Simulation summary

the aqueous-phase scission of the Si-O linkage by F⁻ in the Si(CH3)2(OH)-OSiH3 cluster representing a low-κ organosilicate dielectric (explicit solvation by 3 further H2O, 1 mol dm⁻³ etchant, by an associative mechanism) was studied in PBE0-D3(BJ)/SMD//B3LYP-D4 (remark: this method missed its lab check; the change with temperature is unreliable), where its log10 of the Eyring rate constant per bond (s⁻¹) at 80 °C and 1 M etchant equals -1.0.
The reaction Mg(C5H5)2(g) + H* → MgC5H5* + C5H6(g) (exchange with a surface group; the molecule's C atom bonds to the surface group's H atom, and the rest of the molecule stays on the surface) at a surface Al atom on H-covered AlN(0001) surface (θ(H) = 3/4, in-plane cell area 1.00 nm²) was studied in r²SCAN+rVV10 (remark: not checked against measurements), where its ΔE‡ (from an intermediate) equals 2.24 eV and its apparent activation energy (TS relative to the separated reactants) equals -0.11 eV.
An O atom (neighbours Ga at 1.88 Å (which has 3 O), Ga at 1.97 Å (5 O), Ga at 2.03 Å (4 O); 2.02 Å from the defect) at an O vacancy holding one H (charge 0; as H on metal; the missing O was bonded to 3 Ga; nearest metals Ga at 1.8 Å, Ga at 1.8 Å, Ga at 1.9 Å, Ga at 3.1 Å and Ga at 3.7 Å) in amorphous Ga2O3 was studied in LAK on r²SCAN geometries (remark: not checked against measurements; a learned potential made the glass; this form is never the stable one in HSE06), where its ¹⁷O isotropic hyperfine coupling constant equals -50.2 MHz, its ¹⁷O hyperfine tensor eigenvalue closest to zero equals -41.7 MHz, its intermediate-magnitude ¹⁷O A-tensor principal component equals -42.0 MHz and its oxygen-17 principal hyperfine parameter A of largest magnitude equals -66.8 MHz.
the transition state for gas-phase ligand exchange between IrF6 and SiH2Cl2 to give IrClF5 and SiH2ClF (quartet path, step 2 of 2) was studied in ωB97X-D3(BJ), where its Ir-F internuclear distance for the bond broken in going from reactants to products equals 2.58 Å, its iridium-fluorine bond order from Mayer analysis for the bond that the reaction breaks equals 0.09, its Si-Cl internuclear distance for the bond broken in going from reactants to products equals 4.48 Å, its silicon-chlorine bond order from Mayer analysis for the bond that the reaction breaks equals 0.00, its Ir–Cl distance (bond formed in the reaction) equals 2.97 Å and its iridium-chlorine bond order from Mayer analysis for the bond that the reaction forms equals 0.21.
an O vacancy with one extra N atom near the interface between (001)-oriented bixbyite In2O3 and an amorphous Al2O3 overlayer (in bixbyite In2O3, 2.4 Å from interface 1) was studied in HSE06 (remark: one site in one model), where its net spin moment, q = +2 equals 1 Bohr magnetons, its shortest bond distance from the N atom, to a neighbouring O, charge state +2 equals 1.351 Å, its intrinsic atomic orbital (IAO) partial charge of N in charge state +2 equals -0.32 e and its maximum Hirshfeld spin moment on a single atom (N), charge state +2 equals 0.61 Bohr magnetons.
the elementary step cyclo[C(CHCH3)CHCHCHCHCH]* → cyclo[C(CHCH2)CHCHCHCHCH]* + H* on the Mo(110) surface was studied in rev-vdW-DF2, where its d(C–H) at the transition state for the bond being cleaved equals 1.52 Å, its abs(ν_imag) at the TS, rigid slab equals 996 cm-1, its total net Bader charge of the adsorbed species in the TS geometry equals -1.47 e and its zero-point energy contribution to the forward activation barrier equals -0.14 eV.
Within optB88-vdW//rev-vdW-DF2, the reaction RuF5(gas) + 5/2 H2O(gas) ⟶ Ru(solid) + 5/4 O2(gas) + 5 HF(gas) (remark: this method missed its lab check, putting depositions too far uphill) is found to have a ZPE-uncorrected reaction energy (electronic energies only) of 1.95 eV, a free energy change of the reaction at 200 °C, 1 bar of each gas of 0.19 eV, a free energy change of the reaction at 300 °C, 1 bar of each gas of -0.15 eV and a free energy change of the reaction at 400 °C, 1 bar of each gas of -0.48 eV.
an isolated pair of neutral Kr and Hg atoms (lowest electronic state found, spin-unrestricted) was studied in scalar-relativistic r²SCAN, where its net number of unpaired electrons at 0.35 Å equals 4, its net number of unpaired electrons at 0.4 Å equals 4, its net number of unpaired electrons at 0.5 Å equals 2, its net number of unpaired electrons at 0.6 Å equals 2, its net number of unpaired electrons at 0.7 Å equals 2 and its net number of unpaired electrons at 0.8 Å equals 0.00.
the gas-phase dissociation AlH3(PMe3) → AlH3 + PMe3 was studied in B2GP-PLYP-D3(BJ)//ωB97X-D3(BJ) (remark: not checked against measurements), where its bond dissociation energy (BDE) at 0 K equals 1.13 eV.
Within transition-state theory on r²SCAN+rVV10, one triplet O2 molecule in organosilicate glass (SiCOH) with two methyl groups to three Si (modelled as Si27C18O45H54) (at one cell's bottleneck, centred 1.81 Å from the nearest atom of the undisturbed glass, closest contact O to H 2.43 Å) (remark: not checked against measurements; the glass is a bond-switching model; the search can miss sites where the gas takes an electron or reacts; what the saddle joins is unconfirmed; the top is approximate, as no saddle converged; uncertain by an order of magnitude or more; a real film may be far more permeable) is found to have a decimal logarithm of the permeability P (mol m⁻¹ s⁻¹ Pa⁻¹) of that simulation cell in the dilute-gas limit at 25 °C of -16.6, a decimal logarithm of the permeability P (mol m⁻¹ s⁻¹ Pa⁻¹) of that simulation cell in the dilute-gas limit at 200 °C of -15.6 and a decimal logarithm of the permeability P (mol m⁻¹ s⁻¹ Pa⁻¹) of that simulation cell in the dilute-gas limit at 400 °C of -15.0.
An O atom (bonded to 2 Ga and 1 Zn; to 1 Ga and 2 Zn without the defect; 2.66 Å from the defect) at an O vacancy holding one H (charge -1; as H on metal; the missing O was bonded to 2 In and 2 Zn; nearest metals In at 1.7 Å, Zn at 1.9 Å, Zn at 2.0 Å, Zn at 2.6 Å and Zn at 3.3 Å) in amorphous In-Ga-Zn oxide (In:Ga:Zn = 1:1:2) was studied in HSE06 on r²SCAN geometries (remark: such values missed their lab check; a learned potential made the glass; it may ionize in a larger cell; metals trap two of the electrons, and in HSE06 such forms are almost never as stable as charge +1; includes a lasting rearrangement of the glass; the sign means little, as η is near 1), where its ¹⁷O quadrupolar coupling constant C_Q equals 4.55 MHz.
Interstitial oxygen (O_i) in ordered Hf0.5Zr0.5O2 in Pc, #7 (polar orthorhombic phase, Hf and Zr in alternate (001) planes, charge +1, spin 1/2, about C1 symmetry, nucleus: O with 2 Zr at 2.04 to 2.21 Å and 1 Hf at 2.14 Å, 2.45 Å from the atom with the most spin) was studied in PBEsol on HSE06 geometries (remark: this charge is never the stable one), where its ¹⁷O isotropic hyperfine coupling constant equals -3.19 MHz, its anisotropic part b of the ¹⁷O hyperfine interaction (A∥ = a_iso + 2b) equals -9.55 MHz, its oxygen-17 quadrupole coupling constant (QCC) equals 1.06 MHz and its net spin within the atom's Voronoi cell equals 0.061 electrons.